| formula | space group | case | functional | theoretical electronic band gap [eV] |
|---|---|---|---|---|
| Ni$_2$Y$_7$TeSe | Imm2, orthorhombic | - | LDA | 0.00 |
| Ga$_2$S$_2$Te | R$\bar{3}$m, rhombohedral | (0001) in-plane biaxial strain of -2% | HSE06+D3(BJ) | 0.00 |